Calculated properties

Q: What does r²SCAN ΔSCF on HSE06 geometries give for an O atom (bonded to 2 Si at 1.65 to 1.72 Å and 1 Hf at 2.40 Å; 3.5 Å from the defect's centre; 1.5 Å into the amorphous SiO2 from the interface) at interstitial H (charge +1; 0.9 Å into the amorphous SiO2 from the interface) in a stack of amorphous HfO₂ on an amorphous SiO₂ substrate (remark: atoms' shifts narrowly missed their lab check; one small model of the interface; includes this model's interface dipole)?
A: The core-level O 1s binding-energy shift (relative to the mean line inside the amorphous HfO2 without the defect) is 2.82 eV.

Task: estimate the PBEsol ΔSCF on r²SCAN+rVV10 geometries result for an O atom (in C5H2F6O2; bonded to H and C; accepting an H bond from N, donating an H bond to O) of reacted hexafluoroacetylacetone (enol) (inserted into a surface Si-Si bond) on Si(100)-(2×1), with one NH2 and one H on each dimer, and every NH2 on the same side of the row (coverage 0.85 per nm²) (remark: not checked against measurements; other products may be lower).
Answer: core-level O 1s binding-energy shift (relative to O bonded to H and C in gaseous Hhfac) -2.54 eV

Q: What does PBEsol ΔSCF on HSE06 geometries give for an O atom (bonded to 1 Si at 1.60 Å and 1 Hf at 2.03 Å with an angle of 100°; 4.4 Å from the defect's centre; 0.7 Å into the amorphous SiO2 from the interface) at an O vacancy (charge 0; 0.6 Å into the amorphous SiO2 from the interface) in a stack of orthorhombic Hf0.5Zr0.5O2(100) on amorphous SiO2 (remark: atoms' shifts narrowly missed their lab check; one small model of the interface; the alloy is an ordered stand-in; includes a wider rearrangement of the stack; includes this model's interface dipole)?
A: The core-level O 1s binding-energy shift (relative to the mean line inside the orthorhombic Hf0.5Zr0.5O2 without the defect) is -0.28 eV, the initial-state part of the O 1s shift (relative to the mean line inside the orthorhombic Hf0.5Zr0.5O2 without the defect) is -0.97 eV and the final-state (screening) part of the O 1s shift (relative to the mean line inside the orthorhombic Hf0.5Zr0.5O2 without the defect) is 0.69 eV.

Q: What does HSE06 ΔSCF on HSE06+D3(BJ) geometries give for an O atom (bonded to 3 Hf at 1.98 to 2.20 Å; 2.4 Å from the defect's centre; 2.6 Å into the amorphous HfO2 from the interface) at an O dangling bond (backed by three Hf) (charge -1; 1.6 Å into the amorphous HfO2 from the interface) in a stack of a-HfO₂/ML-WS₂ (remark: atoms' shifts narrowly missed their lab check; one small model of the interface)?
A: The core-level O 1s binding-energy shift (relative to the mean line inside the amorphous HfO2 without the defect) is -0.66 eV.

Task: estimate the r²SCAN ΔSCF on HSE06 geometries result for an O atom (bonded to 2 Si at 1.63 to 1.70 Å with an angle of 132°; 1.6 Å from the defect's centre; 0.7 Å into the amorphous Si3N4 from the interface) at a regular Si atom (as a self-trapping site) (charge -2; 1.0 Å into the amorphous Si3N4 from the interface) in a stack of SiO₂/Si₃N₄ interface (remark: atoms' shifts narrowly missed their lab check; one small model of the interface; a lower structure may be missing).
Answer: core-level O 1s binding-energy shift (relative to the same atom without the defect) -1.87 eV

Q: What does PBEsol ΔSCF on r²SCAN geometries give for the Ag(Zn)-Sn(Zn) complex in ZnO (zinc(II) oxide) (charge +1, atom: O with 2 Zn at 1.94 Å, 1 Sn at 2.11 Å and 1 Ag at 2.28 Å, 2.1 Å from the defect) (remark: such values missed their lab check)?
A: The core-level O 1s binding-energy shift (relative to the perfect crystal) is 0.18 eV.

Q: What does r²SCAN ΔSCF give for an O atom (of a hydroxyl; neighbours In at 2.16 Å (which has 5 O), In at 2.36 Å (6 O); H at 0.976 Å; 0.98 Å from the defect) at interstitial H (charge +1; as a hydroxyl; nearest metals In at 2.6 Å, In at 2.6 Å, In at 3.0 Å, In at 3.4 Å and In at 3.4 Å) in amorphous In-Ga oxide (In:Ga = 1:1) (remark: a learned potential made the glass; without the cell's charged background, about 0.2 eV higher per unit of positive charge)?
A: The core-level O 1s binding-energy shift (relative to its element's mean in the defect-free film) is 1.18 eV.

Q: What does HSE06 ΔSCF on r²SCAN geometries give for an O atom (neighbours Ga at 1.91 Å (which has 4 O), Ga at 2.04 Å (5 O), In at 2.20 Å (6 O); 3.63 Å from the defect) at interstitial H (charge -1; as H on metal; nearest metals Ga at 1.7 Å, In at 2.1 Å, Ga at 2.5 Å, Ga at 3.1 Å and Ga at 3.4 Å) in amorphous oxide of In and Ga in the atomic ratio 1:2 (remark: not checked against measurements; a learned potential made the glass; usually not the lowest form at this charge; without the cell's charged background, about 0.2 eV higher per unit of positive charge)?
A: The core-level O 1s binding-energy shift (relative to its element's mean in the defect-free film) is -0.88 eV.

Task: estimate the r²SCAN ΔSCF result for an O atom (bonded to 1 Si at 1.60 Å and 1 Ta at 1.88 Å with an angle of 176°; 3.1 Å from the defect's centre; 1.8 Å into the amorphous SiO2 from the electrode's outer plane) at O on N's site (in the electrode's outer plane) in a stack of TaN(001)/a-SiO₂/TaN(001) stack with 4.0 extra O atoms per nm² (remark: atoms' shifts narrowly missed their lab check; one small model of the interface).
Answer: core-level O 1s binding-energy shift (relative to the same atom without the defect) 0.20 eV

Q: What does LAK ΔSCF on r²SCAN geometries give for an O atom (neighbours Ga at 1.83 Å (which has 4 O), Ga at 1.85 Å (4 O), In at 2.24 Å (5 O); 2.34 Å from the defect) at an O vacancy (charge +2; the missing O was bonded to 2 Ga and 1 Zn; nearest metals Ga at 2.1 Å, Ga at 2.4 Å, Ga at 2.8 Å, Ga at 3.0 Å and Zn at 3.2 Å) in amorphous In-Ga-Zn-O (In:Ga:Zn = 1:4:1) (remark: not checked against measurements; a learned potential made the glass; without the cell's charged background, about 0.2 eV higher per unit of positive charge)?
A: The core-level O 1s binding-energy shift (relative to its element's mean in the defect-free film) is 0.57 eV.

Q: What does PBEsol ΔSCF on r²SCAN+rVV10 geometries give for an O atom (bonded to C and Ta; accepting an H bond from O; one of 5 alike) of intact adsorbed Ta(OMe)5 on (101) face of alpha-cristobalite SiO₂ carrying 4.9 hydroxyls per square nanometre as single silanols (coverage 0.61 per nm²) (remark: not checked against measurements)?
A: The core-level O 1s binding-energy shift (relative to O bonded to C and Ta in gaseous Ta(OMe)5) is -0.22 eV.

Q: What does LAK ΔSCF on r²SCAN geometries give for an O atom (neighbours In at 2.08 Å (which has 6 O), In at 2.11 Å (6 O), In at 2.13 Å (5 O); 2.84 Å from the defect) at an O vacancy holding one H (charge -1; as H on metal; the missing O was bonded to 2 In and 1 Ga; nearest metals In at 1.9 Å, In at 2.0 Å, Ga at 2.8 Å, In at 3.4 Å and In at 3.4 Å) in amorphous oxide of In and Ga in the atomic ratio 2:1 (remark: not checked against measurements; a learned potential made the glass; it may ionize in a larger cell; metals trap two of the electrons, and in HSE06 such forms are almost never as stable as charge +1; includes a lasting rearrangement of the glass; without the cell's charged background, about 0.2 eV higher per unit of positive charge)?
A: The core-level O 1s binding-energy shift (relative to its element's mean in the defect-free film) is -0.67 eV.